HSE06@PBE run on Ge₂STe(0 1 0) slab in Cm, 8.1 Å thin film finished: ionization potential = 5.26 eV
PBE run on Sr2PbO4-type Cd₂SnO₄(0 1 0) slab, 5.0 Å thin film finished: ionization potential = 5.65 eV